B1WC predicts that Be2ZnTe3 (space group Cc) has a calculated widest gap in the density of states around EF of 2.746 eV and a calculated energy separation between the highest filled and lowest empty states of 2.746 eV.
HSE gives an As_{Te} center in Cd2 Mg2 S3 Te1 (space group R3m, no. 160) (substituted fraction x = 1/4) (remark: doubtful) a calculated widest gap in the density of states around EF of 1.048 eV, a net spin magnetic moment per cell of 0.000 μB and a maximum spin magnetic moment on a single atom of 0.000 μB.
r²SCAN predicts that Al2 Ga6 P2 Sb5 Si1 (space group Amm2, no. 38) (well-separated dopants) has a calculated widest gap in the density of states around EF of 0.367 eV and a calculated energy separation between the highest filled and lowest empty states of 0.000 eV.
GGA-PBEsol gives rhombohedral potassium niobate a calculated widest gap in the density of states around EF of 2.173 eV and a calculated energy separation between the highest filled and lowest empty states of 2.173 eV.
GGA-PBEsol predicts that a neutral Se vacancy in Y2SSeH2 (space group P-3m1) (24-atom cell) has a calculated widest gap in the density of states around EF of 0.709 eV and a calculated energy separation between the highest filled and lowest empty states of 0.692 eV.
HSE gives Br2 H12 Sr7 (space group P6̄, no. 174) a calculated widest gap in the density of states around EF of 4.780 eV and a calculated energy separation between the highest filled and lowest empty states of 4.780 eV.
HSE gives a neutral V_{O} center (next to 2 Cd, 1 Mg and 1 Zn) in Cd1 Mg2 O4 Zn1 (space group Cm, no. 8) (periodic cell with 32 atoms) a calculated widest gap in the density of states around EF of 2.040 eV and a calculated energy separation between the highest filled and lowest empty states of 2.040 eV.
Experimentally, GaS (P63/mmc) has a band gap of 2.5 eV. TASK predicts that 2H-gallium(II) sulfide has a calculated widest gap in the density of states around EF of 2.598 eV and a calculated energy separation between the highest filled and lowest empty states of 2.598 eV.
HSE predicts that an I_{Se} center in Hg2 S3 Se1 Zn2 (space group Cm, no. 8) (substituted fraction x = 1/4) has a calculated widest gap in the density of states around EF of 1.156 eV and a calculated energy separation between the highest filled and lowest empty states of 0.000 eV.
HSE predicts that As1 B4 P3 (space group Amm2, no. 38) has a calculated widest gap in the density of states around EF of 1.839 eV and a calculated energy separation between the highest filled and lowest empty states of 1.839 eV.
HISS gives In4GaAl3P8 (space group Pm) a calculated widest gap in the density of states around EF of 2.233 eV and a calculated energy separation between the highest filled and lowest empty states of 2.233 eV.
r2SCAN+D3(BJ) predicts that Ag2 Ge1 Si1 Te4 (space group Fmm2, no. 42) has a calculated widest gap in the density of states around EF of 0.204 eV and a calculated energy separation between the highest filled and lowest empty states of 0.204 eV.